ωB97X-D3(BJ) predicts that the reactant complex of the gas-phase reaction Ru(C2H5)Cp(CO)2 + Si(OH)3(Si(OH)3) → Ru(Si(OH)3)(C2H5)(CO)2 + Si(OH)3(cyclo[CHCHCHCHCH]) (singlet; second reactant: a molecular model of an oxygen vacancy, which is an Si-Si bond; surface modeled: silica) has a Si-C internuclear distance for the bond formed in going from reactants to products of 4.08 Å and a Si-C Mayer bond order (bond formed by the reaction) of 0.00.
B3LYP-D4/C-PCM gives the second transition state in the aqueous cleavage of the Si-C bond of SiF3-C6H5 (a cluster model of a low-k film, as made or after a plasma) by acid hydrolysis with H3O⁺ (3 further explicit waters, etchant at 1 mol/L, associative path; at this point: Si-C breaks and 2 H transfers) a d(Si–C) for the bond to the leaving group of 1.948 Å and a modulus of the imaginary frequency ω<sub>i</sub> of 755 cm-1.
B3LYP-D4/C-PCM gives the intermediate in the aqueous cleavage of the Si-C bond of Si(OH)F2-CH2SiH3 (a cluster model of SiC or SiCO) by F⁻ with NH4⁺ (3 further explicit waters, etchant at 1 mol/L, its parts already together, associative path; at this point: adduct) a d(Si–C) for the bond to the leaving group of 1.867 Å.
B3LYP-D4/C-PCM predicts that the first transition state in the aqueous cleavage of the Si-C bond of Si(OH)3-CH3 (a cluster model of a low-k organosilicate) by acid hydrolysis with H3O⁺ (no further explicit waters, etchant at 1 mol/L, direct path with no adduct; at this point: H transfer) has a d(Si–C) for the bond to the leaving group of 1.962 Å and a modulus of the imaginary frequency ω<sub>i</sub> of 688 cm-1.
ωB97X-D3(BJ) predicts that the transition state of the gas-phase reaction Ru(C2H5)Cp(CO)2 + Si(OH)(OSiH3)3 → Ru(C2H5)(OH)(CO)2 + Si(OSiH3)3(cyclo[CHCHCHCHCH]) (singlet path, step 1 of 2; second reactant: a molecular model of a lone silanol; surface modeled: silica) (remark: another of the model's groups binds in the highest saddle, which may lie too low) has a Si-C internuclear distance for the bond formed in going from reactants to products of 2.27 Å and a Si-C Mayer bond order (bond formed by the reaction) of 0.45.
ωB97X-D3(BJ) predicts that the gas-phase reaction Hf(MeCp)2(CH3)2 + cyclo[CH2SiH2CH2SiH2] → Hf(CH2SiH2CH2SiH2(cyclo[CHCHCHCHC(CH3)]))(MeCp)(CH3)2 (second reactant: a molecular model of a carbosilane ring of two Si; surface modeled: a low-k organosilicate) has a bond distance d(Si–C) (reactant 2, reacting bond) of 1.89 Å, a Mayer bond order (MBO) of the reactive Si–C bond in the second reactant of 1.03 and a q<sub>Hirshfeld</sub>(Si) at the reaction site in reactant 2 of 0.34 e.
ωB97X-D3(BJ) gives the transition structure for formation of SiH<sub>2</sub>(CH<sub>3</sub>)<sub>2</sub> and GeH<sub>3</sub>CH<sub>3</sub> via gas-phase ligand exchange of SiH(CH<sub>3</sub>)<sub>3</sub> with GeH<sub>4</sub> (on the S = 0 spin surface) a r(Si–C) for the bond being broken of 2.19 Å, a Si-C Mayer bond order (breaking bond) of 0.59, a r(Ge–H) for the bond being broken of 1.79 Å, a Ge-H Mayer bond order (breaking bond) of 0.37, a forming Si–H bond length of 1.68 Å and a Mayer bond order between the bond-forming Si and H atoms of 0.45.
r2SCAN meta-GGA predicts that a pair of substitutional silicon (replacing copper) and interstitial carbon atoms in CuAl<sub>2</sub> (copper dialuminide) in #140 (θ-phase supercell with 96 lattice sites) has a d(Si–C) in the lowest-energy structure found of 3.22 Å.
ωB97X-D3(BJ) predicts that the gas-phase insertion pathway from Si(CH<sub>3</sub>)<sub>4</sub> + SiCl<sub>2</sub> to CH<sub>3</sub>Si(CH<sub>3</sub>)<sub>2</sub>SiCl<sub>2</sub>CH<sub>3</sub> has a Si–C distance in the product (broken bond) of 3.59 Å, a Si–C Mayer bond order in the product (broken bond) of 0.00, a Si-Si distance (new bond in the product) of 2.32 Å, a Si-Si Mayer bond order (new bond in the product) of 0.89, a length of the newly formed Si–C bond in the product of 1.86 Å and a Mayer bond order of the new Si-C bond in the product of 1.16.
B3LYP-D4/C-PCM gives the transition state in the aqueous cleavage of the Si-C bond of Si(OH)2-CH2 in the ring Si(OH)2CH2(SiH2CH2) (a cluster model of SiC or SiCO) by acid hydrolysis with H3O⁺ (3 further explicit waters, etchant at 1 mol/L, direct path with no adduct; at this point: Si-O forms, Si-C breaks and H transfer) a d(Si–C) for the bond to the leaving group of 2.013 Å, a modulus of the imaginary frequency ω<sub>i</sub> of 696 cm-1, a forming Si–O bond distance of 3.265 Å and an angle between the forming bond and the leaving-group bond of 55 deg.
ωB97X-D3(BJ) gives the product complex of the gas-phase reaction Ru(dmpd)2 + Si(NH2)4 → Ru(dmpd)(NH2) + Si(NH2)3(CH(C(CH2)(CH3))2) (singlet; second reactant: a molecular model of an amino group; surface modeled: silicon nitride; dmpd: 2,4-dimethylpentadienyl) a Si-C internuclear distance for the bond formed in going from reactants to products of 1.89 Å and a Si-C Mayer bond order (bond formed by the reaction) of 0.98.
B3LYP-D4/C-PCM predicts that the second intermediate in the aqueous cleavage of the Si-C bond of SiF3-CH2OH (a cluster model of a low-k film, as made or after a plasma) by F⁻ (3 further explicit waters, etchant at 1 mol/L, associative path; at this point: adduct) has a d(Si–C) for the bond to the leaving group of 1.928 Å, a silicon–oxygen distance in the new bond of 2.012 Å and an angle between the newly formed bond and the leaving-group bond of 89 deg.
ωB97X-D3(BJ) gives the saddle point for the gas-phase SiH<sub>2</sub>ClCH<sub>3</sub> + H<sub>2</sub> → SiH<sub>3</sub>Cl + CH<sub>4</sub> protonolysis reaction (on the S = 0 spin surface) a r(Si–C) for the bond being broken of 2.14 Å, a Si-C Mayer bond order (breaking bond) of 0.59, a breaking H–H bond length of 1.20 Å, a breaking-bond H-H bond order (Mayer) of 0.29, a forming Si–H bond length of 1.66 Å and a Mayer bond order between the bond-forming Si and H atoms of 0.57.
B3LYP-D4/C-PCM predicts that the intermediate in the aqueous cleavage of the Si-C bond of Si(OH)F2-CH2SiH3 (a cluster model of SiC or SiCO) by NH2O⁻ (3 further explicit waters, etchant at 1 mol/L, associative path; at this point: adduct) has a d(Si–C) for the bond to the leaving group of 1.942 Å.
B3LYP-D4/C-PCM predicts that the first transition state in the aqueous oxidation of the Si-C bond of Si(OH)2F-CH3 (a cluster model of a low-k organosilicate) by H2O2 with F⁻ (3 further explicit waters, etchant at 1 mol/L, its parts already together, multistep oxidation; at this point: Si-O forms and 2 H transfers) has a d(Si–C) for the bond to the leaving group of 1.861 Å, a modulus of the imaginary frequency ω<sub>i</sub> of 543 cm-1, a forming Si–O bond distance of 2.028 Å and an angle between the forming bond and the leaving-group bond of 91 deg.